First-principles data

crystal & space group & case & theory & shortest S-Si distance [Å] & shortest S-Ti distance [Å] & distance of S from the nearest ideal Ti site [Å] & length of S's hop [Å] \\
\hline
TiSi & No. 62 & S_i migration, highest saddle point on the [010] migration path, S adjacent to 2 Si and 3 Ti & r²SCAN & 2.08 & 2.13 & 1.49 & 2.54 \\